1. RbMgCrBr₆ (112̄0) surface (P312), 10.0 Å thick film: r2SCAN+rVV10 CBM depth below vacuum 5.49 eV
2. Cs₂GeCl₅Br (100) surface (I4mm), 3.7 Å thick film: DFT (LDA) CBM depth below vacuum 4.20 eV
3. KAuCl2 (P63/mmc), (11-20) surface, 9.9 Å film: DFT-r2SCAN CBM depth below vacuum 2.30 eV
4. Sb₄STe₅ (C2/m), 2D slab, number of layers: 1: rSCAN CBM depth below vacuum 4.27 eV
5. In₄AlP₂Sb₃ (010) surface (Cm), 8.7 Å thick film: DFT-r2SCAN CBM depth below vacuum 3.79 eV
6. ZnTe (zinc telluride) (Pmmn), (100)-oriented surface, 8.6 Å thick film: BEEF-vdW CBM depth below vacuum 3.87 eV; vs experimental value: ZnTe (zincblende, F-43m): electron affinity = 3.53 eV
7. LiCrGe₂O₆ (001) surface (C2/c), 10.2 Å thick film: HSE12 CBM depth below vacuum 4.03 eV
8. Sn₂S₃ (ditin trisulfide), V_Sn⁰ (6-fold site) in a sheet, simulation box of 30 atoms: WC (remark: doubtful) CBM depth below vacuum 4.50 eV